First-principles data

At the HSE06 hybrid DFT level, cubic NaSrHfNbO₆ [F-43m] shows a theoretical least direct gap of 4.00 eV.
At the HSE06 hybrid DFT level, Zn(SH)Br [P63mc] shows a theoretical least direct gap of 4.39 eV and a theoretical band gap with spin-orbit coupling of 4.18 eV.
According to HSE06 hybrid DFT, monoclinic Ag₂CdGeTe₂Se₂ [C2] has a theoretical least direct gap of 0.79 eV and a theoretical band gap with spin-orbit coupling of 0.63 eV.
At the r²SCAN+U level, triclinic Fe₉Ga₇O₂₄ [P1] shows a theoretical least direct gap of 2.36 eV.
At the HSE06 hybrid DFT level, tetragonal AgMg₂InTe₄ [I-42m] shows a theoretical least direct gap of 2.03 eV, a theoretical band gap with spin-orbit coupling of 1.77 eV, a density of 4.77 g/cm³ and an energy above competing phases of 5 meV/atom.
At the HSE06 hybrid DFT level, cubic NaUF₆ [Fm-3m] shows a theoretical least direct gap of 4.36 eV and a theoretical band gap with spin-orbit coupling of 4.04 eV.
At the HSE06 hybrid DFT level, tetragonal ordered CuIn₀.₅Al₀.₅S₂ [I-42m] shows a theoretical least direct gap of 1.76 eV and a theoretical band gap with spin-orbit coupling of 1.75 eV.
At the HSE06 hybrid DFT level, MgVO3 [Cmcm] shows a theoretical least direct gap of 4.14 eV.
According to HSE06 hybrid DFT, chalcopyrite LiInTe₂ has a theoretical least direct gap of 2.32 eV and a theoretical band gap with spin-orbit coupling of 2.02 eV. Measurements on LiInTe2 (I-42d) find a band gap of 1.5 eV (tetragonal, direct) and a band gap of 1.46 eV (chalcopyrite).
According to HSE06 hybrid DFT, CuAlSnSe4 [I-4] has a theoretical least direct gap of 1.59 eV and a theoretical band gap with spin-orbit coupling of 1.51 eV. As measured, CuAlSnSe4 (tetragonal) has a band gap of 1.9 eV.
At the HSE06 hybrid DFT level, orthorhombic TiGeO₄ [Cmmm] shows a theoretical least direct gap of 2.91 eV and a theoretical band gap with spin-orbit coupling of 2.91 eV.
At the HSE06 hybrid DFT level, orthorhombic BaZn₂P₂ [Pnma] shows a theoretical least direct gap of 0.89 eV and a theoretical band gap with spin-orbit coupling of 0.88 eV.
At the HSE06 hybrid DFT level, monoclinic Cu₂ZnSiTe₂S₂ [C2] shows a theoretical least direct gap of 1.62 eV and a theoretical band gap with spin-orbit coupling of 1.53 eV.
According to HSE06 hybrid DFT, ilmenite-type ZnMnO₃ has a theoretical least direct gap of 3.51 eV, a density of 5.73 g/cm³ and an energy above competing phases of 18 meV/atom.
At the HSE06 hybrid DFT level, orthorhombic TbFeO₃ [Pnma] (remark: 4f levels left out) shows a theoretical least direct gap of 3.63 eV.
At the HSE06 hybrid DFT level, LiSbS2 [R-3] shows a theoretical least direct gap of 2.27 eV and a theoretical band gap with spin-orbit coupling of 1.81 eV.